Relaxed structures from a DFT study of these cases:
- F on N's site with added H near the interface of Si3N4 on the polar faces of GaN
- F on N's site near the interface of Si3N4 on the polar faces of GaN

They can include metastable forms and reference structures, such as a clean host or a free molecule. Learned potentials proposed many of the starting structures, and made any amorphous part.

A periodic cell (FGa75H22N145Si50, charge +1), relaxed in r2SCAN:
293
Lattice="11.4786 0 0 -0.4415 11.4701 0 -0.2932 -0.2245 23.9293" pbc="T T T"
H 7.269 10.293 0.027
N 10.167 1.223 0.446
N 0.04 6.62 0.538
N 9.185 4.393 0.678
N 1.695 0.421 0.843
N 7 1.956 0.801
N 3.846 2.704 0.838
N 0.773 3.552 0.828
N 6.14 4.971 0.761
N 3.076 5.762 0.845
N 2.179 8.855 0.815
N 10.546 9.628 0.782
N 4.31 11.086 0.784
N 8.31 7.348 0.928
N 5.275 8.074 0.892
N 7.429 10.397 1.018
Ga 8.746 2.488 1.244
Ga 0.411 1.668 1.35
Ga 1.806 7.023 1.324
Ga 10.142 7.83 1.332
Ga 9.243 10.965 1.318
Ga 6.536 0.264 1.443
Ga 5.698 3.163 1.4
Ga 2.592 4.077 1.45
Ga 10.955 4.854 1.391
Ga 7.852 5.55 1.449
Ga 4.766 6.254 1.401
Ga 0.849 10.172 1.379
Ga 3.381 0.894 1.451
Ga 3.926 9.333 1.486
Ga 7.006 8.609 1.557
N 0.365 1.721 3.333
N 8.806 2.49 3.269
N 10.976 4.797 3.306
N 1.731 7.085 3.311
N 10.121 7.828 3.307
N 9.233 10.922 3.309
N 6.544 0.185 3.403
N 3.48 0.936 3.407
N 5.663 3.251 3.366
N 2.582 3.992 3.396
N 7.886 5.537 3.375
N 4.833 6.309 3.376
N 3.919 9.357 3.409
N 0.819 10.108 3.363
N 7.013 8.605 3.467
Ga -0.006 6.56 3.924
Ga 1.689 0.435 3.983
Ga 10.102 1.226 3.989
Ga 7.021 1.986 3.95
Ga 3.91 2.724 4.016
Ga 0.818 3.488 3.976
Ga 9.222 4.254 3.964
Ga 6.112 5.018 4.01
Ga 3.045 5.794 3.959
Ga 8.356 7.32 3.99
Ga 5.236 8.075 4.05
Ga 2.132 8.851 4.007
Ga 10.54 9.63 3.969
Ga 7.466 10.421 4.009
Ga 4.354 11.149 4.05
N 0.016 6.5 5.843
N 7.015 1.98 5.928
N 0.832 3.476 5.937
N 9.227 4.269 5.925
N 3.052 5.788 5.931
N 1.69 0.429 5.967
N 10.102 1.208 5.96
N 3.912 2.73 5.971
N 6.131 5.026 5.959
N 8.356 7.334 5.958
N 5.236 8.092 5.99
N 2.131 8.866 5.966
N 10.528 9.594 5.975
N 7.467 10.41 5.97
N 4.352 11.151 5.998
Ga 10.171 7.761 6.417
Ga 7.895 5.542 6.55
Ga 6.565 0.206 6.6
Ga 3.453 0.956 6.609
Ga 0.39 1.712 6.62
Ga 8.768 2.487 6.574
Ga 5.681 3.236 6.58
Ga 2.591 4.011 6.584
Ga 11.005 4.747 6.553
Ga 4.801 6.294 6.59
Ga 1.744 7.064 6.551
Ga 7.01 8.627 6.571
Ga 3.896 9.368 6.603
Ga 0.807 10.131 6.63
Ga 9.224 10.901 6.628
H 10.498 7.184 7.956
N 8.733 2.55 8.529
N 5.666 3.246 8.535
N 2.585 4.021 8.549
N 11.01 4.716 8.519
N 7.885 5.597 8.498
N 4.798 6.299 8.544
N 1.746 7.088 8.507
N 6.935 8.671 8.52
N 3.85 9.376 8.547
N 6.541 0.208 8.565
N 3.454 0.976 8.569
N 0.394 1.718 8.601
N 0.785 10.152 8.617
N 9.19 11.018 8.588
Ga 9.205 4.327 9.135
Ga 0.043 6.476 9.088
Ga 5.171 8.11 9.144
F 9.656 8.46 9.147
Ga 10.061 1.327 9.203
Ga 6.984 1.992 9.192
Ga 3.903 2.758 9.215
Ga 0.859 3.486 9.248
Ga 6.112 5.009 9.164
Ga 3.034 5.793 9.194
Ga 8.061 7.337 9.237
Ga 2.107 8.864 9.239
Ga 7.441 10.432 9.213
Ga 4.316 11.15 9.181
Ga 1.74 0.469 9.292
Ga 10.578 10.069 9.498
N -0.103 6.675 10.984
N 10.05 1.276 11.145
N 9.178 4.367 11.054
N 6.119 4.994 11.112
N 2.983 5.82 11.137
N 8.28 7.369 11.097
N 5.222 8.065 11.079
N 4.266 11.106 11.116
N 6.982 1.978 11.157
N 3.884 2.772 11.168
N 0.817 3.551 11.24
N 2.121 8.856 11.189
N 7.428 10.414 11.179
N 1.712 0.448 11.27
N 10.549 9.828 11.433
Ga 10.94 4.893 11.646
Ga 6.461 0.175 11.725
Ga 8.757 2.591 11.71
Ga 4.775 6.268 11.714
Ga 10.057 7.939 11.712
Ga 6.958 8.622 11.746
Ga 5.651 3.225 11.787
Ga 7.835 5.615 11.768
Ga 1.649 7.073 11.803
Ga 3.913 9.3 11.767
Ga 3.484 0.984 11.873
Ga 0.342 1.734 11.863
Ga 2.594 4.069 11.931
Ga 9.09 11.063 11.962
Ga 0.943 10.138 12.079
H 3.736 1.126 13.448
H 0.203 1.516 13.395
N 6.099 0.012 13.555
N 8.933 2.963 13.56
N 10.784 5.214 13.573
N 5.003 6.11 13.603
N 9.98 7.821 13.61
N 6.968 8.293 13.614
N 8.062 5.778 13.666
N 1.383 7.14 13.721
N 4.049 8.687 13.748
N 2.948 4.282 13.797
N 5.574 3.14 13.866
N 9.021 0.004 13.954
H -0.021 4.547 13.989
N 1.571 9.824 13.976
H 6.546 3.389 14.087
Si 9.145 4.582 14.098
H 4.249 9.621 14.142
Si 8.389 7.428 14.159
Si 5.483 7.614 14.21
Si -0.232 6.848 14.262
Si 4.552 4.654 14.362
H 0.443 2.662 14.45
Si 2.377 8.334 14.488
H 9.321 10.979 14.512
Si 5.592 1.337 14.592
Si 6.949 11.182 14.634
Si 8.826 1.732 14.731
N 0.545 3.41 15.139
N 7.249 1.381 15.293
Si 2.171 3.907 15.266
Si 0.888 10.602 15.268
N 1.511 0.809 15.509
N 10.661 10.644 15.683
N 3.364 2.737 15.843
N 9.209 4.331 15.758
N 4.649 0.455 15.906
N 10.096 1.841 15.914
N 5.686 7.646 15.915
N 8.467 7.868 15.858
N 6.579 10.172 15.931
N -0.393 6.794 16.009
N 4.706 4.83 16.089
Si 10.62 3.462 16.178
N 2.796 8.038 16.17
Si -0.11 0.804 16.292
Si 3.014 1.177 16.281
H 9.044 5.114 16.378
N 1.951 5.258 16.391
Si 7.032 8.588 16.449
Si 9.801 7.586 16.903
Si 4.367 7.923 16.909
N 1.281 10.025 16.901
Si 5.263 10.861 16.928
Si 4.534 3.337 16.983
H 6.424 2.062 17.073
Si 3.442 5.389 17.205
Si 0.499 5.754 17.152
Si -0.373 10.195 17.307
N 4.238 9.573 17.532
N 11.081 4.208 17.616
Si 2.502 9.164 17.61
N 5.689 2.355 17.723
H 6.809 6.039 17.837
N 2.589 1.347 17.927
N 10.297 8.912 17.946
N -0.149 0.313 18.009
N 9.396 6.428 18.086
N 4.056 6.693 18.105
N 6.85 0.114 18.176
N 3.489 3.996 18.196
N 7.083 8.762 18.157
H 2.05 0.602 18.344
N 0.603 6.747 18.586
H 8.732 2.137 18.68
Si 7.925 5.983 18.795
Si 2.669 2.723 18.938
Si 7.369 10.355 18.887
N 9.645 2.201 19.124
Si 10.064 3.88 19.054
Si 5.909 1.266 19.156
N 8.356 4.418 19.334
N 2.106 8.842 19.34
Si 10.359 0.679 19.426
Si 10.566 6.506 19.373
N 8.977 10.666 19.509
Si 6.501 8.116 19.723
Si 10.108 9.289 19.653
Si 4.276 6.267 19.829
Si 1.605 7.26 19.943
N 4.977 -0.078 19.954
N 1.296 3.017 19.965
N 3.815 2.289 20.119
N 10.93 4.972 20.076
N 5.427 4.892 20.167
N 7.498 6.851 20.249
N 2.563 5.85 20.271
N 9.897 7.762 20.321
N 4.893 7.914 20.275
N 6.64 9.744 20.323
N 6.402 2.464 20.37
Si 7.116 4.028 20.434
N 2.143 0.308 20.507
Si 1.127 4.645 20.611
N -0.029 9.879 20.606
Si 1.717 10.054 20.59
Si 3.776 0.729 20.797
Si 4.897 3.358 20.755
Si 4.78 9.725 20.808
N 10.99 0.925 21.138
Si 1.132 1.586 21.053
H -0.388 10.694 21.121
Si 8.693 7.362 21.473
H 0.164 8.224 21.523
N 0.704 7.359 21.562
N 3.137 9.865 21.684
Si 7.26 10.084 21.921
N 8.365 0.275 22.151
N 7.365 4.292 22.171
N 0.777 4.819 22.321
N 8.204 8.735 22.329
N 4.519 3.627 22.414
N 9.547 6.016 22.364
N 5.531 10.134 22.411
H 7.563 0.818 22.494
N 4.081 0.928 22.473
Si 9.805 1.248 22.497
N 1.681 2.288 22.535
N 10.124 3.022 22.519
H 5.497 6.114 22.566
Si -0.162 6.227 22.641
Si 8.97 4.384 22.83
Si 5.79 4.715 22.938
Si 3.433 2.395 23.044
Si 0.386 3.339 23.035
Si 4.053 10.818 22.96
H 1.948 8.649 23.722
H 10.18 9.393 23.69
H 7.959 7.282 23.846
H 5.023 7.91 23.802

A periodic cell (FGa75H22N145Si50, charge +1), relaxed in r2SCAN:
293
Lattice="11.4786 0 0 -0.4415 11.4701 0 -0.2932 -0.2245 23.9293" pbc="T T T"
H 7.233 10.33 0.015
N 10.162 1.231 0.441
N 0.035 6.624 0.541
N 9.184 4.397 0.675
N 1.689 0.429 0.837
N 6.994 1.965 0.798
N 3.841 2.71 0.836
N 0.768 3.558 0.828
N 6.131 4.978 0.755
N 2.171 8.858 0.813
N 10.538 9.633 0.779
N 4.304 11.092 0.781
N 3.066 5.768 0.851
N 8.304 7.353 0.924
N 5.26 8.078 0.879
N 7.417 10.411 1.004
Ga 8.74 2.495 1.24
Ga 0.405 1.674 1.349
Ga 1.798 7.028 1.33
Ga 10.136 7.835 1.332
Ga 9.231 10.975 1.301
Ga 6.526 0.276 1.444
Ga 3.374 0.9 1.449
Ga 5.691 3.171 1.398
Ga 10.951 4.86 1.393
Ga 7.845 5.551 1.436
Ga 4.758 6.259 1.398
Ga 0.844 10.179 1.369
Ga 2.586 4.08 1.451
Ga 6.992 8.621 1.529
Ga 3.916 9.339 1.483
N 0.359 1.729 3.332
N 8.797 2.5 3.266
N 10.97 4.806 3.313
N 1.719 7.091 3.32
N 10.107 7.836 3.315
N 9.219 10.937 3.291
N 6.532 0.196 3.4
N 3.471 0.942 3.404
N 5.653 3.255 3.364
N 2.574 3.998 3.398
N 7.872 5.533 3.359
N 4.824 6.315 3.374
N 6.991 8.62 3.439
N 3.906 9.364 3.406
N 0.815 10.117 3.353
Ga -0.014 6.564 3.932
Ga 8.315 7.321 3.949
Ga 10.531 9.659 3.941
Ga 1.683 0.442 3.984
Ga 10.093 1.237 3.984
Ga 7.013 1.994 3.95
Ga 3.902 2.728 4.019
Ga 0.812 3.493 3.981
Ga 9.213 4.262 3.967
Ga 6.101 5.021 4.008
Ga 3.037 5.799 3.962
Ga 5.224 8.084 4.043
Ga 2.122 8.861 4.009
Ga 7.455 10.429 3.994
Ga 4.344 11.156 4.05
N 7.01 1.986 5.927
N 0.822 3.489 5.941
N 9.22 4.279 5.928
N 3.036 5.796 5.935
N -0.016 6.529 5.878
N 8.31 7.332 5.905
N 10.518 9.628 5.948
N 1.682 0.433 5.967
N 10.097 1.22 5.952
N 3.904 2.733 5.973
N 6.119 5.027 5.955
N 5.226 8.098 5.985
N 2.122 8.874 5.968
N 7.459 10.417 5.954
N 4.344 11.156 5.997
Ga 10.11 7.805 6.248
Ga 6.559 0.211 6.596
Ga 3.444 0.957 6.616
Ga 0.384 1.718 6.622
Ga 8.763 2.493 6.578
Ga 5.673 3.238 6.584
Ga 2.585 4.015 6.589
Ga 10.993 4.757 6.567
Ga 7.882 5.546 6.556
Ga 4.793 6.298 6.586
Ga 1.731 7.077 6.557
Ga 7.001 8.636 6.554
Ga 3.89 9.372 6.606
Ga 0.798 10.135 6.64
Ga 9.21 10.92 6.622
F 10.105 7.175 8.1
N 8.744 2.537 8.531
N 5.666 3.242 8.537
N 11.02 4.705 8.533
N 7.873 5.588 8.503
N 4.802 6.301 8.538
N 1.728 7.091 8.511
N 7.001 8.658 8.506
N 3.871 9.362 8.55
N 6.544 0.202 8.56
N 3.444 0.964 8.574
N 0.399 1.708 8.599
N 2.588 4.021 8.553
N 0.769 10.13 8.623
N 9.198 11.007 8.573
Ga 9.201 4.318 9.134
Ga 5.217 8.101 9.139
Ga 10.074 1.299 9.206
Ga 6.99 1.988 9.19
Ga 3.904 2.748 9.216
Ga 6.122 5.012 9.162
Ga 3.048 5.794 9.195
Ga 0.109 6.4 9.174
Ga 8.205 7.355 9.191
Ga 2.115 8.867 9.245
Ga 7.457 10.433 9.205
Ga 4.319 11.146 9.18
Ga 1.719 0.441 9.298
Ga 0.866 3.463 9.254
H 9.674 8.583 9.406
Ga 10.522 9.907 9.472
N -0.08 6.667 11.029
N 10.061 1.276 11.146
N 9.194 4.363 11.054
N 6.137 4.995 11.11
N 2.999 5.821 11.138
N 8.336 7.374 11.071
N 5.249 8.063 11.072
N 4.282 11.105 11.114
N 6.993 1.976 11.155
N 3.898 2.773 11.168
N 0.829 3.546 11.245
N 2.138 8.855 11.194
N 7.447 10.414 11.171
N 1.729 0.45 11.274
N 10.575 9.842 11.472
Ga 6.478 0.171 11.722
Ga 8.767 2.587 11.709
Ga 10.95 4.878 11.671
Ga 7.859 5.621 11.75
Ga 4.796 6.267 11.711
Ga 10.088 7.961 11.735
Ga 6.992 8.616 11.726
Ga 5.666 3.227 11.785
Ga 1.677 7.075 11.825
Ga 3.934 9.297 11.761
Ga 3.499 0.983 11.87
Ga 0.354 1.726 11.866
Ga 2.607 4.066 11.932
Ga 9.114 11.061 11.96
Ga 0.956 10.144 12.084
H 3.763 1.13 13.448
H 0.211 1.519 13.399
N 6.11 0.008 13.552
N 8.942 2.962 13.56
N 10.797 5.208 13.588
N 5.014 6.11 13.601
N 9.997 7.817 13.626
N 6.986 8.286 13.6
N 8.077 5.778 13.653
N 1.4 7.139 13.736
N 4.066 8.686 13.745
N 2.956 4.284 13.799
N 5.582 3.142 13.864
N 9.029 0.007 13.956
H -0.013 4.539 14.01
N 1.592 9.826 13.982
H 6.554 3.389 14.088
Si 9.151 4.58 14.099
H 4.268 9.622 14.134
Si 8.403 7.425 14.159
Si 5.499 7.614 14.203
Si -0.217 6.844 14.273
Si 4.561 4.654 14.36
H 0.452 2.659 14.457
Si 2.394 8.338 14.493
H 9.329 10.98 14.51
Si 5.596 1.335 14.585
Si 6.958 11.184 14.633
Si 8.832 1.731 14.731
N 0.554 3.406 15.147
N 7.254 1.382 15.291
Si 2.179 3.908 15.268
Si 0.9 10.601 15.27
N 1.52 0.809 15.509
N 10.673 10.643 15.683
N 3.373 2.737 15.843
N 9.213 4.33 15.761
N 4.656 0.455 15.905
N 10.102 1.84 15.916
N 5.698 7.648 15.91
N 8.475 7.865 15.86
N 6.59 10.173 15.93
N -0.383 6.791 16.017
N 4.715 4.832 16.088
Si 10.625 3.461 16.181
N 2.809 8.039 16.174
Si -0.102 0.803 16.291
Si 3.022 1.177 16.281
H 9.05 5.114 16.38
N 1.958 5.257 16.395
Si 7.042 8.588 16.448
Si 9.809 7.585 16.904
Si 4.38 7.924 16.909
N 1.291 10.026 16.905
Si 5.272 10.862 16.926
Si 4.543 3.339 16.983
H 6.429 2.06 17.07
Si 3.451 5.391 17.205
Si 0.507 5.752 17.157
Si -0.362 10.195 17.307
N 4.25 9.573 17.534
N 11.086 4.208 17.619
Si 2.514 9.164 17.612
N 5.697 2.356 17.722
H 6.815 6.04 17.837
N 2.595 1.349 17.927
N 10.306 8.912 17.947
N -0.142 0.314 18.009
N 9.402 6.429 18.089
N 4.068 6.694 18.105
N 6.857 0.115 18.175
N 3.498 3.998 18.196
N 7.09 8.763 18.157
H 2.054 0.606 18.342
N 0.61 6.746 18.591
H 8.74 2.137 18.67
Si 7.93 5.985 18.795
Si 2.674 2.727 18.936
Si 7.376 10.356 18.886
N 9.648 2.201 19.124
Si 10.067 3.881 19.056
Si 5.916 1.268 19.154
N 8.36 4.419 19.335
N 2.113 8.844 19.342
Si 10.364 0.68 19.423
Si 10.571 6.507 19.375
N 8.982 10.666 19.508
Si 6.506 8.118 19.723
Si 10.114 9.291 19.652
Si 4.282 6.27 19.829
Si 1.611 7.262 19.946
N 4.981 -0.075 19.954
N 1.301 3.021 19.964
N 3.818 2.292 20.118
N 10.933 4.973 20.08
N 5.432 4.894 20.168
N 7.502 6.853 20.249
N 2.57 5.853 20.274
N 9.903 7.764 20.322
N 4.898 7.916 20.277
N 6.644 9.746 20.322
N 6.405 2.465 20.37
Si 7.119 4.03 20.433
N 2.147 0.311 20.506
Si 1.131 4.647 20.612
N -0.024 9.881 20.606
Si 1.721 10.057 20.589
Si 3.78 0.733 20.794
Si 4.899 3.36 20.754
Si 4.784 9.728 20.807
N 10.993 0.929 21.136
Si 1.135 1.59 21.051
H -0.383 10.697 21.12
Si 8.696 7.365 21.472
H 0.169 8.228 21.525
N 0.709 7.363 21.565
N 3.141 9.868 21.683
Si 7.265 10.086 21.919
N 8.367 0.278 22.146
N 7.365 4.296 22.171
N 0.779 4.823 22.322
N 8.209 8.738 22.328
N 4.518 3.632 22.411
N 9.549 6.02 22.364
N 5.535 10.14 22.41
H 7.563 0.823 22.482
N 4.082 0.934 22.472
Si 9.806 1.254 22.491
N 1.68 2.292 22.535
N 10.125 3.028 22.515
H 5.497 6.12 22.561
Si -0.161 6.23 22.642
Si 8.971 4.388 22.827
Si 5.787 4.72 22.932
Si 3.431 2.4 23.041
Si 0.385 3.343 23.035
Si 4.054 10.822 22.958
H 1.941 8.645 23.72
H 10.17 9.39 23.687
H 7.963 7.286 23.841
H 4.996 7.909 23.788

A periodic cell (FGa75H22N145Si50, charge +3), relaxed in r2SCAN:
293
Lattice="11.4786 0 0 -0.4415 11.4701 0 -0.2932 -0.2245 23.9293" pbc="T T T"
H 7.221 10.312 0.02
N 10.157 1.23 0.441
N 0.028 6.623 0.549
N 9.181 4.395 0.681
N 1.684 0.432 0.85
N 6.99 1.964 0.808
N 3.837 2.709 0.835
N 0.76 3.557 0.832
N 6.128 4.978 0.755
N 2.165 8.854 0.818
N 10.532 9.63 0.777
N 4.301 11.091 0.781
N 3.056 5.769 0.891
N 8.299 7.35 0.93
N 5.26 8.077 0.879
N 7.411 10.405 1.008
Ga 8.739 2.492 1.224
Ga 0.395 1.675 1.339
Ga 1.782 7.028 1.333
Ga 10.129 7.832 1.319
Ga 0.838 10.179 1.35
Ga 9.224 10.974 1.285
Ga 6.521 0.271 1.433
Ga 3.376 0.899 1.436
Ga 5.686 3.171 1.385
Ga 2.577 4.069 1.442
Ga 10.946 4.862 1.391
Ga 7.841 5.548 1.433
Ga 4.76 6.26 1.384
Ga 6.99 8.617 1.532
Ga 3.916 9.338 1.468
N 0.35 1.731 3.334
N 8.794 2.493 3.266
N 10.963 4.811 3.324
N 10.096 7.84 3.321
N 0.811 10.12 3.348
N 9.214 10.933 3.289
N 6.531 0.189 3.399
N 3.473 0.94 3.401
N 5.649 3.253 3.361
N 2.567 3.987 3.399
N 7.87 5.533 3.368
N 4.823 6.314 3.373
N 1.698 7.087 3.35
N 3.907 9.361 3.399
N 6.991 8.613 3.452
Ga 7.009 1.99 3.929
Ga 9.205 4.25 3.95
Ga 3.038 5.788 3.915
Ga -0.047 6.571 3.934
Ga 10.529 9.66 3.917
Ga 1.682 0.449 3.953
Ga 10.087 1.231 3.972
Ga 3.901 2.723 4.002
Ga 0.802 3.493 3.967
Ga 6.097 5.016 3.991
Ga 8.316 7.318 3.95
Ga 5.22 8.081 4.03
Ga 2.124 8.87 3.978
Ga 7.453 10.427 3.982
Ga 4.344 11.153 4.034
N 7.004 1.979 5.92
N 0.809 3.496 5.943
N 9.211 4.261 5.921
N 3.039 5.778 5.923
N -0.063 6.548 5.933
N 8.315 7.326 5.943
N 10.532 9.636 5.944
N 1.686 0.447 5.955
N 10.092 1.206 5.958
N 3.9 2.733 5.969
N 6.112 5.022 5.95
N 5.221 8.092 5.984
N 2.128 8.873 5.953
N 7.461 10.408 5.956
N 4.345 11.151 5.993
Ga 10.088 7.842 6.276
Ga 1.743 7.055 6.425
Ga 10.97 4.75 6.548
Ga 7.876 5.521 6.525
Ga 6.989 8.634 6.545
Ga 6.561 0.205 6.58
Ga 3.451 0.957 6.593
Ga 0.377 1.718 6.601
Ga 8.755 2.475 6.56
Ga 5.671 3.229 6.565
Ga 2.576 4.003 6.56
Ga 4.794 6.294 6.559
Ga 3.894 9.372 6.588
Ga 0.817 10.156 6.591
Ga 9.211 10.904 6.6
H 0.848 8.006 8.108
N 1.505 7.279 8.431
N 8.745 2.496 8.524
N 5.66 3.232 8.528
N 2.558 4.027 8.543
N 10.975 4.739 8.518
N 7.875 5.547 8.478
N 4.79 6.303 8.527
F 10.069 7.767 8.513
N 6.994 8.64 8.504
N 3.897 9.372 8.542
N 6.563 0.19 8.554
N 3.455 0.967 8.562
N 0.384 1.714 8.591
N 0.818 10.142 8.607
N 9.222 10.896 8.582
Ga 9.184 4.275 9.14
Ga 10.066 1.266 9.204
Ga 6.986 1.975 9.19
Ga 3.91 2.733 9.217
Ga 6.126 4.984 9.158
Ga 0.03 6.369 9.243
Ga 8.117 7.286 9.17
Ga 5.214 8.104 9.15
Ga 7.443 10.408 9.217
Ga 4.344 11.16 9.181
Ga 1.74 0.485 9.289
Ga 0.835 3.469 9.259
Ga 3.165 5.667 9.258
Ga 2.208 8.973 9.331
Ga 10.628 10.023 9.487
N 8.36 7.389 11.018
N 10.057 1.246 11.139
N 9.198 4.349 11.051
N 6.142 4.997 11.101
N 2.997 5.819 11.135
N -0.064 6.634 11.07
N 5.252 8.059 11.075
N 4.28 11.103 11.112
N 6.99 1.974 11.151
N 3.894 2.77 11.162
N 0.825 3.529 11.242
N 2.165 8.848 11.228
N 7.434 10.406 11.173
N 1.715 0.428 11.254
N 10.563 9.779 11.386
Ga 6.472 0.177 11.736
Ga 8.764 2.571 11.717
Ga 10.949 4.842 11.713
Ga 7.873 5.619 11.746
Ga 4.814 6.27 11.731
Ga 10.091 7.916 11.75
Ga 6.999 8.608 11.73
Ga 5.665 3.221 11.799
Ga 3.966 9.308 11.813
Ga 3.487 0.974 11.878
Ga 0.347 1.704 11.87
Ga 1.684 7.069 11.854
Ga 2.6 4.04 11.956
Ga 9.091 11.042 11.966
Ga 0.971 10.132 12.103
H 3.67 1.103 13.441
H 0.217 1.487 13.398
N 6.111 0.018 13.559
N 8.953 2.957 13.555
N 10.799 5.202 13.605
N 8.09 5.78 13.637
N 5.016 6.108 13.604
N 10.003 7.821 13.624
N 6.992 8.275 13.591
N 1.406 7.135 13.743
N 2.954 4.289 13.799
N 4.074 8.693 13.759
N 9.042 -0.012 13.946
N 5.586 3.137 13.865
H -0.015 4.533 14.048
N 1.578 9.819 13.977
H 6.557 3.392 14.086
Si 9.151 4.575 14.108
Si 8.408 7.426 14.17
Si 5.505 7.611 14.218
H 4.275 9.618 14.173
Si -0.212 6.841 14.289
Si 4.561 4.651 14.372
H 0.461 2.647 14.474
Si 2.395 8.335 14.51
H 9.341 10.969 14.517
Si 5.626 1.34 14.62
Si 6.967 11.175 14.637
Si 8.85 1.727 14.734
N 0.554 3.41 15.146
N 7.278 1.376 15.295
Si 2.179 3.909 15.28
Si 0.899 10.603 15.275
N 1.525 0.81 15.505
N 10.673 10.643 15.682
N 3.381 2.74 15.837
N 9.206 4.322 15.765
N 4.667 0.46 15.906
N 10.114 1.837 15.911
N 5.704 7.646 15.916
N 8.478 7.863 15.86
N 6.592 10.167 15.928
N -0.383 6.791 16.021
N 4.716 4.835 16.09
Si 10.626 3.46 16.192
N 2.813 8.037 16.176
Si -0.095 0.801 16.301
Si 3.026 1.181 16.282
H 9.032 5.097 16.393
N 1.958 5.261 16.393
Si 7.047 8.587 16.46
Si 9.809 7.584 16.916
Si 4.384 7.923 16.918
N 1.292 10.02 16.899
Si 5.278 10.862 16.937
Si 4.545 3.341 16.991
H 6.448 2.078 17.091
Si 3.45 5.394 17.212
Si 0.509 5.75 17.168
Si -0.362 10.19 17.31
N 4.251 9.575 17.531
N 11.088 4.209 17.623
Si 2.515 9.167 17.622
N 5.7 2.36 17.727
H 6.816 6.038 17.842
N 2.594 1.353 17.923
N 10.305 8.911 17.95
N -0.137 0.31 18.01
N 9.402 6.425 18.092
N 4.069 6.695 18.109
N 6.857 0.115 18.177
N 3.494 3.998 18.196
N 7.092 8.763 18.162
H 2.062 0.605 18.343
N 0.61 6.747 18.594
H 8.73 2.139 18.697
Si 7.93 5.983 18.803
Si 2.674 2.726 18.939
Si 7.377 10.357 18.893
N 9.652 2.2 19.12
Si 10.068 3.88 19.066
Si 5.912 1.267 19.163
N 8.362 4.418 19.341
N 2.113 8.846 19.344
Si 10.365 0.678 19.425
Si 10.571 6.506 19.381
N 8.984 10.667 19.509
Si 6.507 8.117 19.73
Si 10.113 9.291 19.659
Si 4.283 6.269 19.837
N 4.981 -0.081 19.956
N 1.305 3.021 19.969
Si 1.612 7.263 19.95
N 3.826 2.287 20.111
N 10.937 4.973 20.085
N 5.433 4.893 20.172
N 2.571 5.853 20.277
N 7.502 6.852 20.255
N 9.901 7.763 20.326
N 4.898 7.916 20.28
N 6.646 9.745 20.326
N 6.408 2.463 20.377
Si 7.12 4.028 20.437
N 2.146 0.312 20.505
Si 1.136 4.649 20.616
N -0.024 9.881 20.611
Si 1.72 10.058 20.593
Si 3.779 0.73 20.794
Si 4.901 3.358 20.755
Si 4.784 9.724 20.811
N 10.993 0.929 21.137
Si 1.135 1.589 21.052
H -0.384 10.695 21.126
Si 8.695 7.366 21.477
H 0.169 8.23 21.529
N 0.709 7.364 21.57
N 3.139 9.867 21.687
Si 7.265 10.086 21.923
N 8.366 0.279 22.143
N 7.364 4.297 22.176
N 0.782 4.824 22.329
N 8.209 8.737 22.34
H 7.556 0.833 22.448
N 4.513 3.633 22.413
N 9.548 6.02 22.371
N 5.535 10.137 22.416
N 4.08 0.934 22.473
Si 9.803 1.254 22.481
N 1.675 2.29 22.54
N 10.121 3.028 22.519
H 5.493 6.125 22.565
Si -0.162 6.23 22.638
Si 8.97 4.39 22.826
Si 5.785 4.723 22.926
Si 3.428 2.4 23.036
Si 0.381 3.343 23.033
Si 4.053 10.822 22.953
H 1.933 8.627 23.724
H 10.158 9.383 23.684
H 7.953 7.288 23.846
H 5.007 7.913 23.788
